First-principles data

GeSi2N4 (space group Pm), Vac_N (q = 0) (site 3 of 8), 28-atom simulation cell, with respect to the elemental phases by DFT (LDA) (remark: doubtful: it includes the strain energy of another functional's geometry) => formation energy 6.1 eV
Ti3NbC4 (space group Pm-3m) by DFT-PBE => calculated E_gap 0.0 eV
CuPt-ordered InGaAs2 (11-20), d_slab = 10.4 Å by DFT-PBEsol => nearest-neighbor distance averaged over all atoms 2.486 angstrom, z_max − z_min of the slab's atomic positions 9.059 angstrom, shortest nearest-neighbor distance 2.428 angstrom
TiRu2 (001) (space group I41/amd), d_slab = 5.9 Å by DFT-PBEsol => nearest-neighbor distance averaged over all atoms 2.617 angstrom, z_max − z_min of the slab's atomic positions 3.822 angstrom, shortest nearest-neighbor distance 2.583 angstrom
zincblende GaN (110) (space group F-43m), d_slab = 11.1 Å by DFT-PBEsol => nearest-neighbor distance averaged over all atoms 1.913 angstrom, z_max − z_min of the slab's atomic positions 9.606 angstrom, shortest nearest-neighbor distance 1.844 angstrom
HfSnSSe3 (space group P3m1), Sb_Se (site 1 of 3), substitution level 1/12 by DFT-PBE (remark: doubtful: the moment doesn't fit the electron count, so bands are partly filled on this k-mesh) => total magnetization of the cell 0.622 μ_B, maximum site-projected spin moment 0.254 μ_B
PtPdSi2 (space group Cc), Ga substituting for Si (site 2 of 4), 12.5% Ga by DFT-PBEsol => electronic DOS in a window of about ±0.4 eV centered on the Fermi energy 0.251 states/eV per atom
wurtzite SiGe (11-20) (space group P63mc), H-terminated 9.8 Å slab by DFT-PBEsol => VBM depth below vacuum 4.6 eV
GeSi2C2Sn (100) (space group I-4m2), d_slab = 3.5 Å by DFT (r2SCAN) => surface energy σ 0.9 J/m^2
Ta3CN2 (010) (space group Amm2), d_slab = 9.0 Å by PET-MAD-S 1.6 (machine-learned potential) => surface energy σ 3.5 J/m^2
rhombohedral graphite (C), 2D sheet, 3-layer by rVV10 => energy of cleavage 0.5 J/m^2
Sc2GaN3 (10-10) (space group P-3m1), d_slab = 10.9 Å by revTPSS (remark: doubtful: it includes the strain energy of another functional's geometry) => surface energy σ 2.9 J/m^2
Li3Sb (11-20) (space group P63/mmc), d_slab = 6.8 Å by DFT-PBE => VBM depth below vacuum 3.9 eV [observed: Li3Sb (α, Na3As type, P63/mmc): ionisation energy 3.9 eV (photoemissive threshold)]
BaSrScNbO6 (space group P4/nmm) by revPBE (remark: doubtful: it includes the strain energy of another functional's geometry) => formation energy referenced to the P4/mmm phases of Ba2ScNbO6 and Sr2ScNbO6 3.605 meV/atom
ZrSnS4 (space group P2/m), 2D sheet, 2-layer by PW91 => VBM depth below vacuum 6.6 eV
rhombohedral Bi2Se3 (space group R-3m), sheet, 2 layers by HSE06@PBE => VBM depth below vacuum 5.8 eV
Cu3Sn (space group P63/mmc), Co_Cu, 16.7% Co doping by DFT (LDA) (remark: doubtful) => total magnetization of the cell 0.005 μ_B, maximum site-projected spin moment 0.005 μ_B
Ge (space group Cmcm), (001) surface, 19.8 Å film, hydrogen-capped by DFT-PBE => VBM depth below vacuum 4.2 eV
ZrCuSiAs (space group P4/nmm), neutral Si-on-Cu antisite, 32-atom cell, from the pure elements by DFT (LDA) (remark: doubtful: it includes the strain energy of another functional's geometry) => formation energy 1.8 eV
CsFe2SiAs (space group I4mm), (100) surface, 7.3 Å film by DFT-PBEsol => vacuum work function 3.1 eV
ZrPtS2Se2 (space group Pm) by rev-vdW-DF2 => formation energy -0.9 eV per atom
1T-TiSe2 (space group P-3m1) by r2SCAN+D3(BJ) => electronic DOS in a window of about ±0.2 eV centered on the Fermi energy 0.229 states/eV per atom, average vF 3.237 10⁵ m/s
spinel ZnIn2O4 (space group Fd-3m), Vac_In (q = 0), 28-site supercell by DFT (r2SCAN) => total magnetization of the cell 3 μ_B, maximum site-projected spin moment 0.419 μ_B
galena (PbS) (space group Fm-3m), O_i (q = 0), 32-site supercell by DFT-PBEsol => displacement d_max of the most displaced host atom 0.502 angstrom